Simulation summary

formula & symmetry & theory & result \\
\hline
L21 Fe₂TiAl & - & r2SCAN meta-GGA & density 6.26 g/cm³; energy above competing phases 40 meV/atom; states at Fermi level 0.57 per eV per atom \\
MnFe2TeSe3 & P1 & r2SCAN meta-GGA & density 4.82 g/cm³; energy above competing phases 94 meV/atom; cohesive energy 3.61 eV/atom \\
Ra2TiO4 & C2/m & HSE06 hybrid DFT & calculated band gap 4.98 eV \\
LiCu₂O₂ & No. 63 & r2SCAN meta-GGA & calculated band gap 0.00 eV \\